Relaxed structures from a DFT study of Hf at the coincidence interface of Cu(111) with Ti-terminated TiN(111)

They can include metastable forms and reference structures, such as a clean host or a free molecule. Learned potentials proposed many of the starting structures, and made any amorphous part.

A slab (Cu83HfN27Ti36, net moment 5.6 μB), relaxed in r2SCAN with the first 30 atoms held:
147
Lattice="7.5849 4.3791 0 -7.5849 4.3791 0 0 0 34.93" pbc="T T F"
N -1.696 2.94 12.618
N 3.361 2.94 12.618
N 0.833 7.319 12.618
N 0.833 1.48 12.66
N -4.224 4.399 12.66
N 0.833 4.399 12.66
N 5.889 4.399 12.66
N -1.696 5.859 12.66
N 3.361 5.859 12.66
Ti -2.523 1.507 13.802
Ti 2.534 1.507 13.802
Ti -0.041 2.94 13.802
Ti 5.015 2.94 13.802
Ti -2.523 4.372 13.802
Ti 2.534 4.372 13.802
Ti 0.006 5.886 13.802
Ti 2.487 7.319 13.802
Ti 0.006 8.751 13.802
Cu -1.696 2.94 16.009
Cu 3.361 2.94 16.009
Cu 0.833 7.319 16.009
Cu -0.502 0.866 16.082
Cu -4.089 2.943 16.082
Cu 0.968 2.943 16.082
Cu -5.553 5.011 16.082
Cu -0.496 5.011 16.082
Cu 4.561 5.011 16.082
Cu -3.03 5.244 16.082
Cu 2.026 5.245 16.082
Cu -1.56 7.322 16.082
Ti -0.01 0.019 6.502
Ti -2.538 1.48 6.502
Ti 2.519 1.48 6.502
Ti -5.067 2.939 6.502
Ti -0.01 2.939 6.502
Ti 5.047 2.939 6.502
Ti -2.538 4.399 6.502
Ti 2.519 4.399 6.502
Ti -0.01 5.859 6.502
N -0.853 1.48 7.655
N -3.381 2.939 7.655
N 1.676 2.939 7.655
N -5.909 4.399 7.655
N -0.853 4.399 7.655
N 4.204 4.399 7.655
N -3.381 5.859 7.655
N 1.676 5.859 7.655
N -0.853 7.318 7.655
Ti 0.833 1.479 8.877
Ti -1.695 2.939 8.881
Ti 3.361 2.939 8.881
Ti -4.224 4.399 8.877
Ti 0.833 4.399 8.877
Ti 5.89 4.399 8.877
Ti -1.695 5.859 8.877
Ti 3.361 5.859 8.877
Ti 0.833 7.318 8.881
N -0.01 0.019 10.15
N -2.538 1.48 10.149
N 2.519 1.48 10.149
N -5.067 2.939 10.15
N -0.011 2.94 10.15
N 5.046 2.939 10.15
N -2.538 4.399 10.15
N 2.518 4.399 10.15
N -0.01 5.859 10.149
Ti -0.851 1.476 11.425
Ti -3.386 2.94 11.424
Ti 1.671 2.939 11.424
Ti -5.907 4.403 11.424
Ti -0.851 4.403 11.424
Ti 4.206 4.403 11.424
Ti -3.379 5.855 11.425
Ti 1.678 5.855 11.425
Ti -0.857 7.319 11.424
Cu -2.932 2.192 18.153
Cu -0.417 2.241 18.156
Cu 2.122 2.192 18.154
Cu -6.777 4.395 18.156
Cu -4.218 4.402 18.159
Cu -1.72 4.394 18.157
Cu 0.838 4.403 18.16
Cu 3.335 4.394 18.155
Cu 5.894 4.403 18.159
Cu -2.945 6.62 18.155
Cu -0.405 6.568 18.154
Cu 2.11 6.619 18.155
Cu -1.683 1.484 20.225
Cu 0.84 1.482 20.217
Cu -5.484 3.677 20.222
Cu -2.956 3.669 20.226
Cu -0.427 3.677 20.222
Cu 2.099 3.669 20.226
Cu 4.63 3.677 20.222
Cu -4.216 5.865 20.217
Cu -1.688 5.861 20.217
Cu 0.845 5.862 20.225
Cu 3.373 5.864 20.211
Cu -0.429 8.042 20.218
Cu -0.419 0.744 22.277
Cu -4.21 2.946 22.289
Cu -1.684 2.945 22.29
Cu 0.841 2.944 22.29
Cu 3.367 2.947 22.289
Cu -5.481 5.138 22.288
Cu -2.957 5.14 22.277
Cu -0.421 5.133 22.289
Cu 2.118 5.139 22.276
Cu 4.64 5.137 22.288
Cu -1.685 7.318 22.289
Cu 0.844 7.319 22.288
Cu -6.743 4.392 24.348
Cu -4.222 4.413 24.348
Cu 0.862 4.415 24.35
Cu 5.904 4.392 24.348
Cu -2.959 6.597 24.348
Cu -2.939 2.22 24.368
Cu -0.419 2.196 24.351
Cu 2.1 2.221 24.365
Cu -1.7 4.413 24.351
Cu 3.383 4.412 24.35
Cu -0.419 6.583 24.366
Cu 2.121 6.599 24.351
Cu -1.728 1.431 26.435
Cu 0.898 1.431 26.433
Cu -5.472 3.676 26.414
Cu -3.017 3.662 26.434
Cu 2.185 3.664 26.436
Cu 4.642 3.676 26.414
Cu -4.196 5.86 26.428
Cu -1.703 5.936 26.433
Cu 0.874 5.935 26.436
Cu 3.366 5.859 26.429
Cu -0.415 8.069 26.427
Hf -0.417 3.675 26.65
Cu -0.413 0.8 28.471
Cu -4.233 2.927 28.487
Cu 3.405 2.927 28.487
Cu -5.44 5.125 28.484
Cu -2.906 5.117 28.471
Cu 2.081 5.117 28.474
Cu 4.612 5.124 28.487
Cu -1.673 7.358 28.484
Cu 0.846 7.36 28.487
Cu -1.725 2.92 28.758
Cu 0.898 2.92 28.755
Cu -0.414 5.191 28.755

A slab (Cu83HfN27Ti36, net moment 5.6 μB), relaxed in r2SCAN with the first 30 atoms held:
147
Lattice="7.5849 4.3791 0 -7.5849 4.3791 0 0 0 34.93" pbc="T T F"
N -1.696 2.94 12.618
N 3.361 2.94 12.618
N 0.833 7.319 12.618
N 0.833 1.48 12.66
N -4.224 4.399 12.66
N 0.833 4.399 12.66
N 5.889 4.399 12.66
N -1.696 5.859 12.66
N 3.361 5.859 12.66
Ti -2.523 1.507 13.802
Ti 2.534 1.507 13.802
Ti -0.041 2.94 13.802
Ti 5.015 2.94 13.802
Ti -2.523 4.372 13.802
Ti 2.534 4.372 13.802
Ti 0.006 5.886 13.802
Ti 2.487 7.319 13.802
Ti 0.006 8.751 13.802
Cu -1.696 2.94 16.009
Cu 3.361 2.94 16.009
Cu 0.833 7.319 16.009
Cu -0.502 0.866 16.082
Cu -4.089 2.943 16.082
Cu 0.968 2.943 16.082
Cu -5.553 5.011 16.082
Cu -0.496 5.011 16.082
Cu 4.561 5.011 16.082
Cu -3.03 5.244 16.082
Cu 2.026 5.245 16.082
Cu -1.56 7.322 16.082
Ti -0.01 0.019 6.502
Ti -2.538 1.48 6.502
Ti 2.519 1.48 6.502
Ti -5.067 2.939 6.502
Ti -0.01 2.939 6.502
Ti 5.047 2.939 6.502
Ti -2.538 4.399 6.502
Ti 2.519 4.399 6.502
Ti -0.009 5.859 6.502
N -0.853 1.48 7.655
N -3.381 2.939 7.655
N 1.676 2.939 7.656
N -5.909 4.399 7.655
N -0.853 4.399 7.655
N 4.204 4.399 7.656
N -3.381 5.859 7.656
N 1.676 5.859 7.655
N -0.852 7.318 7.655
Ti 0.833 1.479 8.877
Ti -1.695 2.939 8.881
Ti 3.361 2.939 8.881
Ti -4.224 4.399 8.877
Ti 0.833 4.399 8.877
Ti 5.89 4.399 8.877
Ti -1.695 5.858 8.877
Ti 3.361 5.858 8.877
Ti 0.833 7.318 8.881
N -0.01 0.019 10.15
N -2.538 1.48 10.149
N 2.519 1.48 10.149
N -5.067 2.939 10.15
N -0.011 2.94 10.15
N 5.046 2.939 10.15
N -2.538 4.399 10.15
N 2.519 4.399 10.15
N -0.01 5.859 10.15
Ti -0.85 1.476 11.425
Ti -3.386 2.939 11.424
Ti 1.671 2.939 11.424
Ti -5.907 4.403 11.424
Ti -0.85 4.404 11.424
Ti 4.206 4.404 11.424
Ti -3.379 5.855 11.424
Ti 1.678 5.855 11.424
Ti -0.858 7.319 11.424
Cu -2.937 2.189 18.154
Cu -0.42 2.241 18.154
Cu 2.121 2.19 18.153
Cu -6.779 4.394 18.154
Cu -4.22 4.402 18.159
Cu -1.721 4.392 18.154
Cu 0.835 4.401 18.157
Cu 3.333 4.392 18.154
Cu 5.89 4.401 18.159
Cu -2.948 6.619 18.154
Cu -0.407 6.57 18.154
Cu 2.107 6.621 18.154
Cu -1.686 1.484 20.221
Cu 0.837 1.484 20.216
Cu -5.487 3.679 20.221
Cu -2.958 3.666 20.221
Cu -0.428 3.675 20.224
Cu 2.094 3.667 20.224
Cu 4.624 3.675 20.22
Cu -4.216 5.863 20.221
Cu -1.69 5.859 20.213
Cu 0.842 5.861 20.221
Cu 3.363 5.859 20.213
Cu -0.432 8.049 20.221
Cu -0.425 0.755 22.287
Cu -4.221 2.942 22.28
Cu -1.69 2.945 22.287
Cu 0.836 2.942 22.293
Cu 3.363 2.944 22.287
Cu -5.485 5.135 22.286
Cu -2.955 5.134 22.279
Cu -0.427 5.133 22.286
Cu 2.102 5.131 22.287
Cu 4.63 5.135 22.279
Cu -1.692 7.321 22.28
Cu 0.837 7.321 22.279
Cu -2.952 2.216 24.344
Cu -4.221 4.406 24.345
Cu 5.896 4.406 24.344
Cu -2.958 6.595 24.346
Cu -0.426 6.591 24.346
Cu 2.102 6.589 24.346
Cu -0.426 2.214 24.355
Cu 2.101 2.215 24.357
Cu -6.746 4.402 24.352
Cu -1.692 4.405 24.352
Cu 0.837 4.403 24.356
Cu 3.368 4.404 24.351
Cu -1.682 1.49 26.409
Cu 0.84 1.493 26.438
Cu -5.485 3.663 26.404
Cu -2.963 3.685 26.404
Cu -0.418 3.672 26.438
Cu 2.099 3.674 26.438
Cu 4.643 3.684 26.405
Cu -4.223 5.869 26.409
Cu -1.701 5.868 26.403
Cu 0.839 5.859 26.409
Cu 3.382 5.87 26.404
Cu -0.422 8.042 26.404
Cu -0.463 0.699 28.467
Cu -4.217 2.947 28.471
Cu -1.759 2.943 28.468
Cu 3.438 2.944 28.468
Cu -5.443 5.077 28.468
Cu -2.951 5.135 28.477
Cu 4.63 5.135 28.477
Cu -0.457 5.199 28.468
Cu 2.137 5.199 28.467
Cu -1.688 7.325 28.471
Cu 0.84 7.328 28.479
Hf 0.839 2.947 28.79

A slab (Cu84HfN27Ti36, net moment 5.3 μB), relaxed in r2SCAN with the first 30 atoms held:
148
Lattice="7.5849 4.3791 0 -7.5849 4.3791 0 0 0 34.93" pbc="T T F"
N -1.696 2.94 12.618
N 3.361 2.94 12.618
N 0.833 7.319 12.618
N 0.833 1.48 12.66
N -4.224 4.399 12.66
N 0.833 4.399 12.66
N 5.889 4.399 12.66
N -1.696 5.859 12.66
N 3.361 5.859 12.66
Ti -2.523 1.507 13.802
Ti 2.534 1.507 13.802
Ti -0.041 2.94 13.802
Ti 5.015 2.94 13.802
Ti -2.523 4.372 13.802
Ti 2.534 4.372 13.802
Ti 0.006 5.886 13.802
Ti 2.487 7.319 13.802
Ti 0.006 8.751 13.802
Cu -1.696 2.94 16.009
Cu 3.361 2.94 16.009
Cu 0.833 7.319 16.009
Cu -0.502 0.866 16.082
Cu -4.089 2.943 16.082
Cu 0.968 2.943 16.082
Cu -5.553 5.011 16.082
Cu -0.496 5.011 16.082
Cu 4.561 5.011 16.082
Cu -3.03 5.244 16.082
Cu 2.026 5.245 16.082
Cu -1.56 7.322 16.082
Hf -1.695 2.94 4.372
Ti -0.022 0.042 6.476
Ti -2.525 1.503 6.525
Ti 2.518 1.479 6.484
Ti -5.041 2.939 6.476
Ti -0.037 2.939 6.525
Ti 5.048 2.939 6.484
Ti -2.525 4.376 6.526
Ti 2.518 4.4 6.484
Ti -0.023 5.837 6.476
N -5.912 4.395 7.629
N 1.673 5.863 7.629
N -0.848 7.318 7.629
N -0.851 1.477 7.685
N -3.384 2.939 7.685
N 1.696 2.939 7.652
N -0.851 4.402 7.685
N 4.194 4.381 7.652
N -3.391 5.876 7.652
Ti 0.842 1.475 8.872
Ti -1.695 2.939 8.928
Ti 3.361 2.939 8.874
Ti -4.232 4.405 8.872
Ti 0.842 4.403 8.872
Ti 5.889 4.389 8.872
Ti -1.696 5.869 8.872
Ti 3.353 5.853 8.872
Ti 0.833 7.318 8.859
N -0.009 0.018 10.144
N -5.068 2.939 10.144
N -0.009 5.86 10.144
N -2.541 1.475 10.155
N 2.519 1.48 10.152
N -0.005 2.94 10.155
N 5.046 2.939 10.152
N -2.541 4.403 10.155
N 2.518 4.399 10.152
Ti -0.85 1.474 11.426
Ti -3.388 2.94 11.426
Ti 1.669 2.94 11.421
Ti -5.908 4.402 11.421
Ti -0.85 4.405 11.426
Ti 4.207 4.405 11.421
Ti -3.378 5.854 11.421
Ti 1.677 5.856 11.421
Ti -0.856 7.319 11.421
Cu -2.936 2.19 18.154
Cu -0.421 2.241 18.154
Cu 2.121 2.19 18.154
Cu -6.779 4.393 18.155
Cu -4.222 4.401 18.158
Cu -1.723 4.393 18.155
Cu 0.835 4.401 18.158
Cu 3.334 4.393 18.154
Cu 5.891 4.401 18.158
Cu -2.949 6.62 18.154
Cu -0.408 6.569 18.154
Cu 2.107 6.62 18.155
Cu -1.688 1.482 20.222
Cu 0.836 1.48 20.215
Cu -5.488 3.675 20.222
Cu -2.962 3.666 20.223
Cu -0.431 3.675 20.222
Cu 2.095 3.667 20.223
Cu 4.625 3.675 20.222
Cu -4.216 5.861 20.222
Cu -1.693 5.859 20.215
Cu 0.84 5.861 20.222
Cu 3.364 5.859 20.215
Cu -0.433 8.046 20.223
Cu -0.429 0.751 22.286
Cu -4.223 2.94 22.286
Cu -1.694 2.941 22.286
Cu 0.834 2.94 22.286
Cu 3.363 2.941 22.286
Cu -5.487 5.131 22.285
Cu -2.957 5.13 22.286
Cu -0.43 5.131 22.285
Cu 2.1 5.13 22.286
Cu 4.627 5.131 22.285
Cu -1.695 7.319 22.286
Cu 0.834 7.32 22.286
Cu -2.956 2.213 24.352
Cu -0.427 2.212 24.352
Cu 2.101 2.213 24.352
Cu -6.748 4.402 24.352
Cu -4.22 4.402 24.351
Cu -1.691 4.402 24.352
Cu 0.836 4.402 24.351
Cu 3.365 4.402 24.352
Cu 5.893 4.402 24.351
Cu -2.956 6.591 24.352
Cu -0.427 6.592 24.352
Cu 2.101 6.591 24.352
Cu -1.688 1.485 26.411
Cu 0.84 1.484 26.411
Cu -5.481 3.674 26.411
Cu -2.953 3.674 26.411
Cu -0.424 3.674 26.411
Cu 2.104 3.674 26.411
Cu 4.632 3.674 26.411
Cu -4.217 5.864 26.411
Cu -1.688 5.863 26.411
Cu 0.84 5.864 26.411
Cu 3.369 5.863 26.411
Cu -0.424 8.053 26.411
Cu -0.425 0.755 28.452
Cu -4.217 2.944 28.452
Cu -1.689 2.944 28.453
Cu 0.839 2.944 28.452
Cu 3.368 2.944 28.453
Cu -5.481 5.133 28.453
Cu -2.953 5.134 28.453
Cu -0.425 5.133 28.453
Cu 2.104 5.134 28.452
Cu 4.632 5.133 28.453
Cu -1.689 7.323 28.452
Cu 0.839 7.323 28.453

A slab (Cu83HfN27Ti36, net moment 5.2 μB), relaxed in r2SCAN with the first 30 atoms held:
147
Lattice="7.5849 4.3791 0 -7.5849 4.3791 0 0 0 34.93" pbc="T T F"
N -1.696 2.94 12.618
N 3.361 2.94 12.618
N 0.833 7.319 12.618
N 0.833 1.48 12.66
N -4.224 4.399 12.66
N 0.833 4.399 12.66
N 5.889 4.399 12.66
N -1.696 5.859 12.66
N 3.361 5.859 12.66
Ti -2.523 1.507 13.802
Ti 2.534 1.507 13.802
Ti -0.041 2.94 13.802
Ti 5.015 2.94 13.802
Ti -2.523 4.372 13.802
Ti 2.534 4.372 13.802
Ti 0.006 5.886 13.802
Ti 2.487 7.319 13.802
Ti 0.006 8.751 13.802
Cu -1.696 2.94 16.009
Cu 3.361 2.94 16.009
Cu 0.833 7.319 16.009
Cu -0.502 0.866 16.082
Cu -4.089 2.943 16.082
Cu 0.968 2.943 16.082
Cu -5.553 5.011 16.082
Cu -0.496 5.011 16.082
Cu 4.561 5.011 16.082
Cu -3.03 5.244 16.082
Cu 2.026 5.245 16.082
Cu -1.56 7.322 16.082
Hf 0.83 1.476 4.372
Ti 0.003 0.043 6.526
Ti -2.512 1.48 6.476
Ti 2.491 1.48 6.525
Ti 0.003 2.916 6.525
Ti 5.045 2.941 6.484
Ti -5.08 2.962 6.476
Ti -2.539 4.398 6.484
Ti 2.506 4.377 6.476
Ti -0.009 5.86 6.484
N -3.383 2.935 7.629
N 4.201 4.403 7.629
N 1.68 5.859 7.629
N -0.856 1.48 7.686
N 1.677 2.942 7.685
N -5.907 4.396 7.686
N -0.863 4.417 7.651
N -3.361 5.859 7.651
N -0.863 7.301 7.652
Ti 0.833 1.48 8.925
Ti -1.704 2.945 8.876
Ti 3.37 2.944 8.876
Ti -4.214 4.395 8.872
Ti 0.832 4.41 8.872
Ti 5.881 4.393 8.872
Ti -1.696 5.859 8.871
Ti 3.361 5.859 8.856
Ti 0.832 7.308 8.876
N -2.539 1.48 10.144
N -5.067 2.938 10.144
N 2.519 4.4 10.144
N -0.013 0.015 10.156
N 2.524 1.48 10.155
N -0.013 2.945 10.155
N 5.046 2.94 10.152
N -2.538 4.398 10.152
N -0.01 5.859 10.152
Ti -0.852 1.476 11.427
Ti -3.387 2.938 11.421
Ti 1.671 2.941 11.426
Ti -5.906 4.403 11.426
Ti -0.85 4.402 11.421
Ti 4.205 4.405 11.421
Ti -3.381 5.855 11.421
Ti 1.679 5.855 11.421
Ti -0.857 7.321 11.421
Cu -2.937 2.189 18.154
Cu -0.422 2.24 18.155
Cu 2.12 2.189 18.155
Cu -6.779 4.392 18.155
Cu -4.222 4.4 18.157
Cu -1.723 4.392 18.155
Cu 0.834 4.4 18.159
Cu 3.333 4.392 18.155
Cu 5.89 4.4 18.158
Cu -2.95 6.618 18.154
Cu -0.408 6.569 18.153
Cu 2.106 6.619 18.154
Cu -1.689 1.481 20.222
Cu 0.835 1.48 20.217
Cu -5.488 3.676 20.222
Cu -2.961 3.665 20.222
Cu -0.431 3.674 20.225
Cu 2.094 3.665 20.225
Cu 4.624 3.673 20.221
Cu -4.216 5.86 20.223
Cu -1.692 5.858 20.215
Cu 0.84 5.861 20.222
Cu 3.362 5.859 20.214
Cu -0.434 8.046 20.222
Cu -0.43 0.752 22.288
Cu -4.223 2.938 22.283
Cu -1.693 2.938 22.287
Cu 0.833 2.939 22.293
Cu 3.361 2.939 22.287
Cu -5.486 5.132 22.287
Cu -2.954 5.128 22.282
Cu -0.428 5.131 22.287
Cu 2.097 5.129 22.288
Cu 4.623 5.128 22.282
Cu -1.695 7.319 22.283
Cu 0.834 7.322 22.282
Cu -2.956 2.208 24.347
Cu -4.216 4.403 24.346
Cu 5.89 4.403 24.346
Cu -2.954 6.587 24.347
Cu -0.424 6.593 24.347
Cu 2.099 6.594 24.347
Cu -0.424 2.213 24.362
Cu 2.1 2.213 24.361
Cu -6.747 4.409 24.35
Cu -1.684 4.397 24.35
Cu 0.837 4.399 24.36
Cu 3.359 4.397 24.351
Cu -1.68 1.488 26.407
Cu 0.84 1.506 26.446
Cu -5.484 3.674 26.397
Cu -2.951 3.673 26.397
Cu -0.404 3.661 26.446
Cu 2.083 3.661 26.445
Cu 4.629 3.673 26.397
Cu -4.226 5.867 26.407
Cu -1.688 5.858 26.397
Cu 0.839 5.853 26.407
Cu 3.368 5.858 26.396
Cu -0.423 8.054 26.397
Cu -0.439 0.731 28.418
Cu -1.714 2.941 28.418
Cu 3.391 2.94 28.418
Cu -5.468 5.11 28.419
Cu -2.951 5.13 28.446
Cu 4.628 5.13 28.446
Cu -0.436 5.153 28.419
Cu 2.113 5.154 28.418
Cu 0.839 7.324 28.447
Cu -4.218 2.942 28.452
Cu -1.69 7.32 28.452

A slab (Cu84HfN27Ti36, net moment 1.4 μB), relaxed in r2SCAN with the first 30 atoms held:
148
Lattice="7.5849 4.3791 0 -7.5849 4.3791 0 0 0 34.93" pbc="T T F"
N -1.696 2.94 12.618
N 3.361 2.94 12.618
N 0.833 7.319 12.618
N 0.833 1.48 12.66
N -4.224 4.399 12.66
N 0.833 4.399 12.66
N 5.889 4.399 12.66
N -1.696 5.859 12.66
N 3.361 5.859 12.66
Ti -2.523 1.507 13.802
Ti 2.534 1.507 13.802
Ti -0.041 2.94 13.802
Ti 5.015 2.94 13.802
Ti -2.523 4.372 13.802
Ti 2.534 4.372 13.802
Ti 0.006 5.886 13.802
Ti 2.487 7.319 13.802
Ti 0.006 8.751 13.802
Cu -1.696 2.94 16.009
Cu 3.361 2.94 16.009
Cu 0.833 7.319 16.009
Cu -0.502 0.866 16.082
Cu -4.089 2.943 16.082
Cu 0.968 2.943 16.082
Cu -5.553 5.011 16.082
Cu -0.496 5.011 16.082
Cu 4.561 5.011 16.082
Cu -3.03 5.244 16.082
Cu 2.026 5.245 16.082
Cu -1.56 7.322 16.082
Hf -1.696 2.941 4.371
Ti -0.026 0.048 6.46
Ti -2.525 1.503 6.535
Ti 2.517 1.477 6.486
Ti -5.034 2.939 6.46
Ti -0.037 2.94 6.535
Ti 5.049 2.939 6.486
Ti -2.525 4.376 6.536
Ti 2.517 4.402 6.486
Ti -0.026 5.83 6.46
N 1.695 2.939 7.648
N -5.913 4.393 7.626
N 4.194 4.382 7.648
N -3.391 5.876 7.648
N 1.672 5.865 7.626
N -0.845 7.318 7.626
N -0.851 1.476 7.687
N -3.385 2.939 7.688
N -0.85 4.403 7.688
Ti 0.841 1.477 8.874
Ti -1.695 2.939 8.928
Ti 3.361 2.939 8.874
Ti -4.23 4.405 8.874
Ti 0.841 4.402 8.874
Ti 5.888 4.391 8.874
Ti -1.697 5.867 8.874
Ti 3.355 5.853 8.874
Ti 0.833 7.318 8.851
N -0.009 0.017 10.141
N -5.07 2.939 10.141
N -0.008 5.862 10.141
N -2.541 1.475 10.156
N 2.519 1.48 10.151
N -0.004 2.94 10.156
N 5.046 2.94 10.152
N -2.541 4.404 10.156
N 2.519 4.399 10.152
Ti -0.85 1.474 11.427
Ti -3.388 2.94 11.426
Ti 1.669 2.94 11.422
Ti -5.908 4.402 11.419
Ti -0.849 4.406 11.426
Ti 4.207 4.405 11.422
Ti -3.378 5.854 11.422
Ti 1.677 5.857 11.419
Ti -0.855 7.319 11.419
Cu -2.936 2.19 18.154
Cu -0.421 2.241 18.154
Cu 2.12 2.19 18.154
Cu -6.779 4.393 18.155
Cu -4.222 4.401 18.158
Cu -1.723 4.393 18.155
Cu 0.835 4.401 18.158
Cu 3.334 4.393 18.154
Cu 5.892 4.401 18.158
Cu -2.949 6.62 18.154
Cu -0.408 6.569 18.154
Cu 2.107 6.62 18.154
Cu -1.688 1.482 20.222
Cu 0.836 1.48 20.215
Cu -5.488 3.676 20.222
Cu -2.961 3.667 20.223
Cu -0.431 3.676 20.222
Cu 2.095 3.667 20.223
Cu 4.625 3.676 20.222
Cu -4.216 5.861 20.222
Cu -1.693 5.859 20.215
Cu 0.84 5.861 20.222
Cu 3.364 5.859 20.215
Cu -0.433 8.046 20.223
Cu -0.429 0.752 22.286
Cu -4.223 2.94 22.286
Cu -1.694 2.941 22.285
Cu 0.834 2.94 22.286
Cu 3.363 2.941 22.285
Cu -5.486 5.132 22.285
Cu -2.957 5.131 22.286
Cu -0.43 5.132 22.285
Cu 2.1 5.131 22.286
Cu 4.627 5.132 22.285
Cu -1.695 7.319 22.286
Cu 0.834 7.321 22.285
Cu -2.956 2.213 24.351
Cu -0.427 2.213 24.352
Cu 2.101 2.213 24.351
Cu -6.748 4.402 24.351
Cu -4.22 4.402 24.351
Cu -1.691 4.402 24.351
Cu 0.837 4.402 24.351
Cu 3.365 4.402 24.351
Cu 5.893 4.402 24.351
Cu -2.956 6.592 24.352
Cu -0.427 6.592 24.351
Cu 2.101 6.592 24.352
Cu -1.688 1.485 26.411
Cu 0.84 1.484 26.41
Cu -5.481 3.674 26.411
Cu -2.953 3.675 26.411
Cu -0.424 3.674 26.411
Cu 2.104 3.675 26.41
Cu 4.632 3.674 26.411
Cu -4.217 5.864 26.411
Cu -1.688 5.864 26.41
Cu 0.84 5.864 26.411
Cu 3.369 5.864 26.41
Cu -0.424 8.054 26.41
Cu -0.425 0.755 28.452
Cu -4.217 2.944 28.452
Cu -1.689 2.945 28.453
Cu 0.839 2.944 28.452
Cu 3.368 2.945 28.453
Cu -5.481 5.134 28.452
Cu -2.953 5.134 28.452
Cu -0.425 5.134 28.452
Cu 2.104 5.134 28.452
Cu 4.632 5.134 28.452
Cu -1.689 7.323 28.452
Cu 0.839 7.324 28.453
